Calculated properties

K2NaAlAs2 in Ibam, No. 72 was studied in DFT-HSE06, where its calculated E_gap equals 1.95 eV.

Within DFT-HSE06, BaLaMgRuO6 in I-4 is found to have a calculated E_gap of 2.48 eV.

Within r2SCANh, Rb32AcTi7O31F in P1, No. 1 is found to have a calculated E_gap of 3.35 eV.

Within DFT-HSE06, Mn3Hf(SeO3)8 in P-1, No. 2 is found to have a calculated E_gap of 3.21 eV.

Within DFT-HSE06, Y20Hf9N32 in R32 is found to have a calculated E_gap of 1.69 eV.

Within DD-RSH-CAM with spin-orbit coupling, In2GaN3 in Cc, No. 9 is found to have a calculated E_gap of 1.08 eV.

Within DFT-r2SCAN, Ba4Mo3O10 in I4/mmm, No. 139 is found to have a calculated E_gap of 0.00 eV.

CuZn26O27 in I4/mmm, No. 139 was studied in r2SCANh, where its calculated E_gap equals 2.18 eV.

Cs18Br19 in P2/m, No. 10 was studied in r2SCAN+rVV10, where its calculated E_gap equals 2.43 eV.

BiVO4 in P2_1/c, No. 14 was studied in DFT-r2SCAN, where its calculated E_gap equals 3.51 eV.

Within DFT-HSE06, B3ON2F in P2_12_12_1, No. 19 is found to have a calculated E_gap of 5.96 eV.

GeSi2O6 in P42/mnm was studied in r2SCAN+rVV10, where its calculated E_gap equals 4.68 eV.

Within DFT-HSE06, ZnSi5P in P-3m1, No. 164 is found to have a calculated E_gap of 0.61 eV.

Within DFT-HSE06, MgIn2Se2S2 in Imma, No. 74 is found to have a calculated E_gap of 1.31 eV.

Within r2SCAN+rVV10, K2SnTe5 in I4/mcm, No. 140 is found to have a calculated E_gap of 0.76 eV.

RhTaO4 in P2 was studied in DFT-HSE06, where its calculated E_gap equals 2.89 eV.